DFT results

CHGNet 0.3.0 (machine-learned potential) predicts that trigonal MgCuO₂ [P3m1, #156] has a C44 of 20.40 GPa, a Poisson's ratio νH in the Hill approximation of 0.415, an aggregate compressional wave velocity VP of 5.455 km/s, a speed of sound (shear waves, polycrystal) of 2.081 km/s and a Debye temperature from elastic constants of 308.1 K.
SevenNet-l3i5 (machine-learned potential) predicts that Th5Sn3 [P63/mcm] has a C44 of 13.02 GPa, a Poisson's ratio νH in the Hill approximation of 0.376, an aggregate compressional wave velocity VP of 2.975 km/s, a speed of sound (shear waves, polycrystal) of 1.328 km/s and a Debye temperature from elastic constants of 141.9 K.
MACE-MPA-0 (machine-learned potential) predicts that trigonal ScGaN₂ [P3m1, #156] (cell parameters taken from InGaN₂) has a C44 of 32.45 GPa, a Poisson's ratio νH in the Hill approximation of 0.280, an aggregate compressional wave velocity VP of 5.864 km/s, a speed of sound (shear waves, polycrystal) of 3.241 km/s and a Debye temperature from elastic constants of 447.9 K.
PET-MAD-S 1.6 (machine-learned potential) gives trigonal Tl₂As₂TiS₆ [P-3, #147] a C44 of 9.77 GPa, a Poisson's ratio νH in the Hill approximation of 0.287, an aggregate compressional wave velocity VP of 3.273 km/s, a speed of sound (shear waves, polycrystal) of 1.788 km/s and a Debye temperature from elastic constants of 203.5 K.